Simulation summary

ZrCu2Zn (Fm-3m); r2SCAN meta-GGA; D_calc: 8.06 g/cm^3; decomposition energy (negative if stable): -19 meV atom⁻¹; E_coh per atom: 3.99 eV per atom; total density of states (TDOS) at E_F: 0.31 per eV per atom
Ti3NbPb2C2 (P3m1); r2SCAN meta-GGA; D_calc: 8.88 g/cm^3; decomposition energy (negative if stable): 23 meV atom⁻¹; E_coh per atom: 5.77 eV per atom; total density of states (TDOS) at E_F: 0.61 per eV per atom
Sr2Pd3Ag (P63/mmc); r2SCAN meta-GGA; D_calc: 7.91 g/cm^3; decomposition energy (negative if stable): 20 meV atom⁻¹; E_coh per atom: 3.67 eV per atom; total density of states (TDOS) at E_F: 0.36 per eV per atom
Tl2MoO4 (Fd-3m); r2SCAN meta-GGA; D_calc: 7.10 g/cm^3; decomposition energy (negative if stable): 41 meV atom⁻¹; E_coh per atom: 4.66 eV per atom
inverse trirutile Cr2TeO6; r²SCAN+U; D_calc: 5.79 g/cm^3; decomposition energy (negative if stable): -124 meV atom⁻¹
K2BeB2O5 (C2); r2SCAN meta-GGA; D_calc: 2.35 g/cm^3; decomposition energy (negative if stable): 46 meV atom⁻¹; E_coh per atom: 5.73 eV per atom
Ta2Se3 (P21/m); r2SCAN meta-GGA; D_calc: 9.78 g/cm^3; decomposition energy (negative if stable): 19 meV atom⁻¹; E_coh per atom: 5.55 eV per atom; total density of states (TDOS) at E_F: 0.38 per eV per atom [experimental value: density = 10.04 g/cm³ (Mo2S3 type, X-ray density, X-ray diffraction)]
AuGa8 (I4/mmm); DFT (PBEsol); D_calc: 8.00 g/cm^3; total density of states (TDOS) at E_F: 0.37 per eV per atom